Calculated properties

| Compound | Case | Method | Remark | Work function of the uncoated surface [eV] |
|---|---|---|---|---|
| bare Cu(100) | ordered monolayer of the thiol C10H5F17S (R-SH → RS* + ½ H2, R = 1H,1H,2H,2H-perfluorodecyl), 2.25 molecules per nm², 1 per cell | r2SCAN+rVV10 on rev-vdW-DF2 geometries | not checked against measurements | 4.65 |